Cl diffusion in bulk fcc Au; r²SCAN (remark: this method missed its lab check); relative stability of substitutional Cl (energy above the lowest-energy Cl state there): 0.19 eV; energy of the Cl–vacancy complex on Au sites above the most stable Cl configuration there: 0.00 eV